DFT results

| Compound | Space group | Theory | DOS near E_F (about ±0.4 eV) [states/eV per atom] |
|---|---|---|---|
| ScAuGa | P6₃/mmc, hexagonal | DFT-PBEsol | 0.631 |